First-principles data

crystal & symmetry & case & method & remark & result \\
\hline
a-InZnO (In:Zn = 1:5) & - & Zn atom (neighbours O at 1.97, 1.97, 1.99 and 2.04 Å; nearest metal Zn at 2.93 Å; 4.66 Å from the defect) at an O vacancy with one H 2.1 Å away (charge 0; as H on metal; the missing O was bonded to 4 Zn; the metals nearest to the vacant site are Zn at 1.9 Å, Zn at 2.0 Å, Zn at 2.1 Å, Zn at 2.4 Å and Zn at 2.7 Å) & HSE06 on r2SCAN geometries & not checked against measurements; a learned potential made the glass; it may ionize in a larger cell; the isotropic part lacks core polarization; this form is never the stable one in HSE06 & isotropic ⁶⁷Zn hyperfine coupling 15.9 MHz; principal ⁶⁷Zn hyperfine value (smallest in size) 15.5 MHz; principal ⁶⁷Zn hyperfine value (middle in size) 15.6 MHz; principal ⁶⁷Zn hyperfine value (largest in size) 16.5 MHz \\
Cl/Ru(10-10) with 17.4 Cl atoms nm⁻² adsorbed on the originally clean surface & - & reaction Cl(g) → Cl(surface), A = 0.92 nm² per surface cell & rev-vdW-DF2//r2SCAN+rVV10 & r2SCAN+rVV10 missed its lab check; a rebuilt layer, which a real surface needn't reach; its electronic state is in doubt; r2SCAN+rVV10's magnetism here may be an artefact & mean reaction energy (from zero up to this coverage) -2.79 eV \\
bilayer of HfSSe (S-Hf-Se from the bottom) on HfSSe (Se-Hf-S from the bottom) sliding from AcB CbA to AcB AcB stacking & - & sites labeled bottom to top, uppercase for anions and lowercase for cations & rev-vdW-DF2 & not checked against measurements & lattice constant (fixed at the lone layer's) 3.675 Å \\
Rh(111) (clean) & - & band of the antisymmetric C-H stretch of CH3 bonded to Al (2 modes per cell) at the reacting site before the step Cl* + AlMe2* → AlMe2Cl (earlier: AlMe2Cl monomer dissociates at its bond to Cl), A$_{cell}$ = 1.0 nm² & r2SCAN+rVV10 & - & mean length of the stretching bonds 1.094 Å; Cartesian force constant between the bond's two atoms (along the bond) 30.1 eV/Å² \\
amorphous InGaZnO_x (In/Ga/Zn molar ratio 3/2/1) & - & Ga atom (bonded to 5 O at 1.86 to 1.98 Å), quenched sample no. 7, free of defects & DFT (r2SCAN) & such values missed their lab check; a learned potential made the glass; the sign means little, as η is near 1 & quadrupole coupling C_Q of ⁷¹Ga 8.4 MHz; field-gradient asymmetry η 0.91 \\
Si$_{3}$Ge (space group P-4m2) in which N replaces 1.56% of the Ge atoms (1.9×10²⁰ cm⁻³) & - & ordered-alloy crystal, periodically repeated neutral dopant, fixed undoped r2SCAN cell, mirror-only (m) site, no spin–orbit coupling & DFT (r2SCAN) & not checked against measurements; another form is close in energy, and other methods may prefer it & shift on doping of the lowest level into which the valence band edge splits (majority spin) -0.025 eV; spectral weight of the lowest level into which the valence band edge splits (majority spin) 56 %; shift on doping of the second-lowest level into which the valence band edge splits (majority spin) 0.030 eV; spectral weight of the second-lowest level into which the valence band edge splits (majority spin) 37 % \\
hexagonal lanthanum(III) oxide & No. 164 & manganese on the lanthanum site, charge -1, spin 5/2, about C3v symmetry, nucleus: La with 7 O at 2.33 to 2.79 Å, 3.42 Å from the atom with the most spin, mean of 3 alike & hybrid DFT (HSE06) & hardly checked against measurements for such a metal; the isotropic part lacks core polarization & principal ¹³⁹La hyperfine value (smallest in size) 1.10 MHz; principal ¹³⁹La hyperfine value (middle in size) 1.11 MHz; principal ¹³⁹La hyperfine value (largest in size) 1.83 MHz \\
homogeneous gas-phase protolytic reaction between BCl$_{3}$ and HBr producing BBrCl$_{2}$ and HCl & - & - & ωB97X-D3(BJ) & - & reaction entropy at 298 K and 1 bar 8.9 J/(mol K); zero-point contribution to the reaction enthalpy 0.4 kJ/mol \\
magnesia & - & fluorine–gallium complex (F$_\text{O}$–Ga$_\text{Mg}$), charge +1, spin 1/2, about C4v symmetry, nucleus: O with 5 Mg at 2.09 to 2.13 Å and 1 Ga at 2.15 Å, 2.15 Å from the atom with the most spin, mean of 4 alike & hybrid DFT (HSE06) & this charge is never the stable one & isotropic ¹⁷O hyperfine coupling a -108 MHz; axial ¹⁷O hyperfine coupling b (A∥ = a + 2b) -12.9 MHz; quadrupole coupling eQVzz/h of ¹⁷O -1.49 MHz; field-gradient asymmetry η 0.24; net spin on the atom (in its Voronoi cell) 0.086 electrons; net s spin on the atom (in its PAW sphere) 0.012 electrons \\
hydroxylated (001) surface of anatase TiO$_{2}$ with 4.7 terminal OH groups per nm² & - & surface O atom (bonded to H and 2 Ti; 1.2 Å below the adsorbate-free surface's top heavy atom) beside intact adsorbed Hf(OMe)4, at a coverage of 0.78/nm² & r2SCAN on r2SCAN+rVV10 geometries & the real surface's full reconstruction is left out & Bader charge of O (ground state) -1.30 e; Bader charge of O (with the core hole, counting its charge) -1.00 e \\
amorphous In-Ga oxide (In:Ga = 2:1) & - & O atom (bonded to 2 In and 1 Ga; 2.93 Å from the defect) at an O vacancy holding one H (charge -1; as H on metal; the missing O was bonded to 2 In and 2 Ga; nearest metals In at 1.9 Å, Ga at 1.9 Å, Ga at 2.1 Å, In at 2.6 Å and Ga at 3.5 Å) & HSE06 on r2SCAN geometries & such values missed their lab check; a learned potential made the glass; metals trap two of the electrons, and in HSE06 such forms are almost never as stable as charge +1 & quadrupole coupling C_Q of ¹⁷O 4.91 MHz \\
α-aluminium oxide & - & palladium on the aluminum site, charge -1, spin 1, about C3 symmetry, nucleus: O with 4 Al at 1.85 to 1.99 Å, 4.77 Å from the atom with the most spin, mean of 3 alike & hybrid DFT (HSE06) & - & isotropic ¹⁷O hyperfine coupling a -1.25 MHz; axial ¹⁷O hyperfine coupling b (A∥ = a + 2b) -0.46 MHz; quadrupole coupling eQVzz/h of ¹⁷O 2.78 MHz; field-gradient asymmetry η 0.45; net spin on the atom (in its Voronoi cell) 0.005 electrons; net p spin on the atom (in its PAW sphere) 0.003 electrons \\